Simulation summary

Q: What does LAK on r²SCAN geometries give for an O atom (bonded to 2 In, 1 Ga and 1 Zn; to 1 In, 1 Ga and 1 Zn without the defect; 3.99 Å from the defect) at an O vacancy holding two H (charge +2; as one H on metal and a hydroxyl; the missing O was bonded to 1 In, 1 Ga and 2 Zn; nearest metals Zn at 1.7 Å, Ga at 2.0 Å, Zn at 2.1 Å, In at 3.0 Å and Ga at 3.4 Å) in amorphous In-Ga-Zn-O (In:Ga:Zn = 3:1:2) (remark: such values missed their lab check; a learned potential made the glass; includes a lasting rearrangement of the glass)?
A: The C_Q(¹⁷O) is 3.97 MHz.

Q: What does DLPNO-CCSD(T)/CBS//B3LYP-D4 plus ωB97M-V/SMD solvation give for Si(CH3)2(OH)–CH3 + HF (aqueous Si–C cleavage, low-k organosilicate cluster model) (with 3 extra water molecules treated explicitly, 1 mol L⁻¹ etchant, via a dissociative pathway) (remark: this method missed its lab check)?
A: The overall free-energy barrier ΔG‡ (25 °C, largest climb from the reactants or any earlier minimum) is 169.1 kJ mol⁻¹ and the common logarithm of the transition-state theory (TST) rate per bond per second in 1 molar etchant at 25 °C is -16.8.

Q: What does rev-vdW-DF2 give for MoO2Cl2(ads) → MoOCl2(ads) + O(ads) on hexagonal MoSi2(10-11) (Si termination) (remark: this method puts whole depositions too far uphill)?
A: The energy of reaction with all species adsorbed separately is -0.46 eV.

Task: estimate the RPBE+D4 result for self-diffusion in the rhodium crystal lattice (remark: the same calculation in r2SCAN missed its lab check).
Answer: Q (formation + migration) 4.68 eV

Q: What does r²SCAN+rVV10 give for single Bi atom on freestanding 1T-HfSe2 monolayer with one Se vacancy in the top Se layer (at the highest point of the minimum-energy path through the sheet)?
A: The h above the central plane of the sheet is -0.85 angstrom, the Bi Bader charge is -0.29 e, the nearest-neighbor Bi–Se distance is 2.76 angstrom, the nearest-neighbor Bi–Hf distance is 2.81 angstrom and the deformation energy of the sheet is 4.52 eV.

Q: What does transition-state theory on ωB97M-V//r²SCAN+rVV10 give for H2O adsorbed on a full inhibitor layer of trimethoxy(propyl)silane (bound by Si(nPr)(OMe)3 + H* → SiC5H13O2* + CH4O; 2.0 per nm²) on amorphous TiO2 with 4.1 OH/nm² (lateral cell area: 1.46 nm²) (remark: r2SCAN+rVV10 missed its lab check on layers' densities and losses; one patch of a glass that a learned potential made; the reference surface relaxed to a lower form)?
A: The Arrhenius activation energy Ea,des for desorption of the intact molecule, T = 250 °C is 0.78 eV, the base-10 logarithm of the rate constant for desorption of the intact molecule in s⁻¹ at 150 °C is 6.9, the base-10 logarithm of the rate constant for desorption of the intact molecule in s⁻¹ at 250 °C is 8.7, the base-10 logarithm of the rate constant for desorption of the intact molecule in s⁻¹ at 350 °C is 9.9 and the base-10 logarithm of the rate constant for desorption of the intact molecule in s⁻¹ at 450 °C is 10.7.

Task: estimate the B2GP-PLYP-D3(BJ)//ωB97X-D3(BJ) result for the loss of Br⁻ from SiH2FBr on gas-phase electron attachment to leave neutral SiH2F (remark: not checked against measurements).
Answer: 0 K thermochemical threshold energy 0.84 eV

Q: What does ωB97M-V/C-PCM//B3LYP-D4 give for the aqueous cleavage of the Si-N bond of Si(OH)3-NHSiH3 (a cluster model of silicon nitride) by H2O2 (keeping its O-O bond) (3 additional explicit water molecules, 1 M etchant, associative mechanism) (remark: this method missed its lab check; ωB97M-V's Si-N barriers are far below those from measured etch rates)?
A: The overall free-energy barrier ΔG‡ (25 °C, largest climb from the reactants or any earlier minimum) is 94.4 kJ mol⁻¹ and the common logarithm of the transition-state theory (TST) rate per bond per second in 1 molar etchant at 25 °C is -3.8.

Task: estimate the ωB97M-V/SMD//B3LYP-D4 result for the aqueous cleavage of the Si-O bond of Si(C3H7)(OH)2-OSiH3 (a cluster model of a low-k film or a silane's monolayer) by acid hydrolysis with H3O⁺ (3 further explicit waters, etchant at 1 mol/L, associative path) (remark: this method missed its lab check; probably too high, as the hydronium must stay beside the bond).
Answer: Eel(reactant complex) − Eel(separated reactants) -41.1 kJ mol⁻¹, electronic energy ΔE of transition state 1 (2 hydrogen transfers and Si–O bond formation) referenced to the free reactants 18.4 kJ mol⁻¹, electronic energy of INT (adduct) relative to infinitely separated reactants 17.1 kJ mol⁻¹, electronic energy of the second transition state (Si–O bond breaking with hydrogen transfer) with respect to the isolated reactants 24.6 kJ mol⁻¹ and Eel(product complex) − Eel(separated reactants) -20.7 kJ mol⁻¹

Q: What does r²SCAN with HSE06 band edges give for Sb on B's site in zinc-blende BP [F-43m]?
A: The (+/0) CTL above the VBM is 1.54 eV and the donor ionization energy (+/0) is 0.42 eV.

Q: What does DFT-HSE06 give for a Si dangling bond (backed by two Si and one O) with added CH3 near the interface of HfO2/SiO2 on Si(001) (0.6 Å into the Si from interface 1, the upper (001) face of Si against SiO2) (remark: one site in one model; the site was built around H, so may be tight; a lower structure may be missing; not checked against measurements)?
A: The passivation reaction energy (negative if exothermic) exchanging atoms with graphite and H2 molecules (Fermi level at mid-gap of Si) is -1.63 eV and the defect passivation energy with CH4 as the reactant and 1/2 H2 as the byproduct (Fermi energy at the center of the silicon bandgap, negative if exothermic) is -0.26 eV.

Q: What does optB88-vdW//rev-vdW-DF2 give for loss of one Cl atom from adsorbed SiHCl2 to the surface, forming SiHCl* and Cl*, on Si-terminated TiSi2 (C54) (111) (remark: the same calculation in rev-vdW-DF2 missed its lab check)?
A: The forward activation barrier from the adsorbed reactant is 0.18 eV.

Q: What does HISS give for N_O in low-density a-InGaZnO4 (4.75 g/cm³) (O site originally coordinated by three Zn (1.95, 2.00, 2.05 Å) and one In (2.06 Å), EF at the CBM, referenced to ½N2 and ½O2) (remark: a learned potential made the glass; not checked against measurements, and a related check on crystals missed; one site in one model)?
A: The formation energy at charge +1 is 6.28 eV and the formation energy at charge -1 is 3.90 eV.

Q: What does PBE0-D3(BJ)//ωB97X-D3(BJ) give for the gas-phase dissociative ionization e⁻ + AlMe2(AsH3) → AlMe2 + AsH3⁺ + 2 e⁻ (remark: not checked against measurements)?
A: The 0 K thermochemical threshold energy is 10.07 eV.

Task: estimate the rev-vdW-DF2//r²SCAN+rVV10 result for bis(ethylbenzene)molybdenum adsorbed on a full inhibitor layer of butanal (bound by butanal → C4H7O* + ½ H2; 5.9 per nm²), less one molecule per cell, on bare molybdenum(110) (lateral cell area: 1.54 nm²) (remark: not checked against measurements).
Answer: E_ads of the molecule (negative = bound) -0.55 eV

Task: estimate the DFT (LDA) result for Lu-substituted wurtzite Al0.67Sc0.33N (4.17% cation-site substitution) (stress-free, Al30Sc16Lu2N48 SQS supercell, one configuration) (remark: the same calculation in r2SCAN+rVV10 missed its lab check).
Answer: ε∞ (E ⊥ c) 5.49 and optical dielectric constant along the c-axis 5.79

Q: What does rev-vdW-DF2 give for the formation of MoF5* and NH3* from Mo(NH3)F5* on the Mo/N-terminated (001) facet of β-phase Mo2N?
A: The length of the breaking Mo-N bond in the transition state is 2.68 angstrom, the abs(ν_imag) at the TS, rigid slab is 106 cm⁻¹ and the transition-state net Bader charge of the adsorbate is -1.41 e.

Task: estimate the HSE06 (relaxed in HSE06) result for interstitial H in amorphous In-Zn-O with an In/Zn atomic ratio of 1/1 (remark: a learned potential made the glass; the activation energy is too high, to judge by measurements).
Answer: sample-to-sample standard deviation of the long-range migration barrier out of the deepest site, charge state +1 0.12 eV

Task: estimate the HSE06 (partly with r²SCAN force constants) + T-matrix and Boltzmann transport result for erbium on the silicon site (ErSi) in 4H-SiC (4H structure, k site of the Si sublattice, defect charge -1, 1e20 defects per cm³, phonon-carrier scattering excluded) (remark: the same calculation in r2SCAN missed its lab check on dopants that give free carriers; from a small supercell, whose images affect the defect strongly).
Answer: mean inverse phonon lifetime at 2 THz from the defect mass difference alone 2.6 ns⁻¹, mean inverse phonon lifetime at 3 THz from the defect mass difference alone 27 ns⁻¹, mean inverse phonon lifetime at 4 THz from the defect mass difference alone 360 ns⁻¹, mean inverse phonon lifetime at 6 THz from the defect mass difference alone 160 ns⁻¹, mean inverse phonon lifetime at 8 THz from the defect mass difference alone 64 ns⁻¹ and mean inverse phonon lifetime at 12 THz from the defect mass difference alone 67 ns⁻¹

Q: What does binary-encounter-Bethe (BEB) theory on Hartree-Fock orbitals with an ωB97M-V threshold give for gaseous Ga(iPr) (name: isopropylgallium) (remark: not checked against measurements)?
A: The peak electron-impact total ionization cross section (TICS) is 12.0 Å² and the electron energy at which the ionization cross section peaks is 69 eV.

Task: estimate the RPBE on rescaled r²SCAN geometries result for the O–vacancy complex in Al [Fm-3m, #225] (remark: not checked against measurements).
Answer: log10 of the vacancy concentration per host atom required to trap 50% of the O at 100 °C -2.2, log10 of the vacancy concentration per host atom required to trap 50% of the O at 400 °C -1.5 and log10 of the vacancy concentration per host atom required to trap 50% of the O at 800 °C -1.2

Task: estimate the HISS result for the carbon-hydrogen pair (C_O–H_i) in baddeleyite-type HfO2 (O site with Hf coordination number 3 and average bond distance 2.08 Å, supercell moment 1 μB for charge +2, 0 μB for charge +1) (remark: it has rearranged away from the named sites; one charge is never the lowest (negative U)).
Answer: configuration coordinate displacement ΔQ for the +2/+1 transition 2.41 amu^½ Å and peak atomic displacement for the +2/+1 charge-state pair 0.23 angstrom

Task: estimate the r²SCAN with HSE06 band edges result for a tungsten interstitial (W_i) in zincblende Ge0.5Si0.5 (remark: a lower state may be missing; such peaks were too low in GaN).
Answer: free-to-bound emission peak (radiative electron capture, initial q = +1) 0.67 eV

Task: estimate the DFT-r2SCAN result for interstitial Cr in cubic SrTiO3 [Pm-3m].
Answer: shortest Cr–O bond length, q = +6 1.61 angstrom, shortest Cr–O bond length, q = +5 1.60 angstrom, shortest Cr–O bond length, q = +4 1.67 angstrom, shortest Cr–O bond length, q = +3 1.87 angstrom and shortest Cr–O bond length, q = +2 1.94 angstrom

Q: What does r²SCAN-D4//PBE0-D3(BJ) give for the gas-phase reaction Ti(NMe2)4(OH2) → Ti(NMe2)4 + H2O (remark: not checked against measurements; a ligand is only loosely held)?
A: The bond dissociation enthalpy at 298 K is 23.0 kJ mol⁻¹.

Task: estimate the RPBE//rev-vdW-DF2 result for adsorbed atomic Cl on Al-terminated Al3Ta(110) (remark: the same calculation in rev-vdW-DF2 missed its lab check).
Answer: binding energy to the surface (negative if bound) -3.54 eV and E_f (vs. HCl(g), H2(g)) -1.34 eV

Task: estimate the transition-state theory on rev-vdW-DF2//r²SCAN+rVV10 (no better than guessing on published processes) result for the initial uptake of tricarbonyl(trimethylenemethane)ruthenium after the inhibitor acetic acid (100 Pa; a full layer wherever it stays) on OH-terminated amorphous MoO3 (4.1 groups/nm², a model for natively oxidized Mo) relative to OH-terminated amorphous SiO2 (4.1 groups/nm²) (precursor pressure at the surface 10 Pa) (remark: this method missed its lab check on sticking probabilities; first steps on ideal surfaces, not a film's selectivity; one patch of a glass that a learned potential made; the limits are for a further step that takes 1 s or no time; the reference surface relaxed to a lower form; the slab has a lower form; this approach missed its lab check on selectivity; uptake on SiO2 may be too high; uptake on oxidised Mo is rough).
Answer: lower limit of log10 of the uptake rate on oxidised Mo over that on SiO2 at 150 °C 0.8 and upper bound on log10(rox-Mo/r_SiO2) at 150 °C 2.1

Task: estimate the B2GP-PLYP-D3(BJ)//ωB97X-D3(BJ) result for gaseous PdI (name: palladium monoiodide) (remark: not checked against measurements; includes a large, rough spin-orbit shift; probably a little low, as the bonds to iodine come out too short).
Answer: vertical EA 2.36 eV and VDE of the anion 2.37 eV

Task: estimate the scalar-relativistic LDA result for the Rb + W system (two neutral atoms in free space) (lowest state found, E(AB) − E(A) − E(B)) (remark: not checked against measurements).
Answer: interaction potential at an internuclear distance of 0.8 Å 567.9 eV, interaction potential at an internuclear distance of 0.9 Å 352.3 eV and interaction potential at an internuclear distance of 1 Å 222.4 eV

Q: What does CCSD(T)//ωB97X-D3(BJ) give for the gas-phase dissociative ionization e⁻ + GaMe2I → GaMe2⁺ + I + 2 e⁻ (remark: not checked against measurements)?
A: The 0 K thermochemical threshold energy is 9.37 eV.

Q: What does DFT-HSE06 give for a zirconium interstitial (Zr_i) in diamond cubic Si [Fd-3m, #227] (charge 0, spin 1, about C3v symmetry, nucleus: Si with 4 Si at 2.31 to 2.47 Å and 1 Zr at 2.53 Å, 2.53 Å from the atom with the most spin, mean of 3 alike) (remark: the ground state is unsure; not fully relaxed; the isotropic part lacks core polarization)?
A: The ²⁹Si isotropic hyperfine coupling constant is -6.01 MHz and the axial component b of the ²⁹Si hyperfine tensor (A∥ = a + 2b) is -1.10 MHz.

Task: estimate the DFT-HSE06 result for a carbon interstitial (C_i) in alpha-GeSe [Pnma, #62] (remark: a lower state may be missing; not converged with the cell's size; this method missed its lab check).
Answer: (0/2-) CTL above the VBM 0.56 eV and (0/2-) CTL below the CBM 0.80 eV